DFT-HSE06 run on baddeleyite-type hafnium dioxide, Mg–Ta defect pair (Mg_Hf–Ta_Hf) (remark: the host may rearrange around Mg_Hf–Ta_Hf(+1)) finished: metastable (0/+) defect level above the top of the valence band = 1.40 eV, metastable donor ionization energy (0/+) = 4.28 eV
PBE0 run on α-Al2O3 [R-3c], Si on Al's site next to Zr on Al's site finished: metastable acceptor ionization energy (−/0) = 7.79 eV, metastable (2−/−) defect level above the top of the valence band = 7.73 eV
DFT-HSE06 run on anatase titania [I41/amd], oxygen–titanium divacancy (Vac_O–Vac_Ti) (remark: the host may rearrange around v_O–v_Ti(+1); the host may rearrange around v_O–v_Ti(0)) finished: metastable (0/+) defect level above the top of the valence band = 1.74 eV, metastable donor ionization energy (0/+) = 1.91 eV
DFT-r2SCAN run on HfZrO4 (hafnium zirconate) [Pc], Sr–W defect pair (Sr_Hf–W_Hf), compositionally ordered alloy (remark: some electrons of Sr_Hf–W_Hf(-5) may be the host's own; Sr_Hf–W_Hf(-5) may not be converged) finished: metastable (5−/4−) defect level above the top of the valence band = 4.27 eV